Calculated properties

Q: What does transition-state theory on r2SCAN+rVV10 (no better than guessing on published processes) give for the initial uptake of bis(cyclopentadienyl)ruthenium after the inhibitor trimethoxy(propyl)silane (100 Pa; a layer with a one-molecule gap in each cell wherever it stays) on bare TiN(100) surface versus an amorphous SiO<sub>2</sub> surface with 4.1 OH per nm² (at 10 Pa precursor) (remark: this method missed its lab check on sticking probabilities; first steps on ideal surfaces, not a film's selectivity; one patch of a glass that a learned potential made; the slab has a lower form; this approach missed its lab check on selectivity; uptake on TiN(100) may be too high)?
A: The lg of the uptake rate on TiN(100) relative to that on SiO<sub>2</sub>, at 150 °C is 17.5.